Simulation summary

DFT-PBEsol run on AlScInN3 (P3m1, trigonal) finished: hole mass (harmonic mean over directions) = 0.684 m_e
DFT-PBEsol run on GeSi2O6 (C2, monoclinic), +3% biaxial strain in (001), no Poisson relaxation (remark: doubtful) finished: hole mass (harmonic mean over directions) = 3.302 m_e